Computed values

formula	space group	case	theory	remark	orientationally averaged effective hole mass (harmonic average) [m0]
Ruddlesden-Popper Sr₂ZrO₄	-	at a pressure of 8 GPa	MS2	-	1.465
karrooite (MgTi₂O₅)	-	+2% isotropic strain within the (100) plane	r2SCAN	doubtful	2.963
In2TeO	Ama2	-	LDA	doubtful: the gap is so narrow that the bands may be inverted	0.153
Cl3 Cs1 Tl1	Fm-3m, No. 225	+2% uniaxial deformation along [110]	PBEsol	doubtful	0.570
Nb1 O5 Ta1	Pmm2, No. 25	+2% isotropic strain within the (001) plane	PBEsol	-	1.893
Ge2As2Te5	P-3m1	-1.2% biaxial strain in the (0001) plane	r²SCAN+rVV10	-	0.110
Ag1 Br4 Sc1	P2/m, No. 10	-	PBE+D3(BJ)	-	0.998
La1 N1 O2 Zr1	I2₁2₁2₁, No. 24	at the lattice parameters of LaTiNO₂	SCAN	-	1.148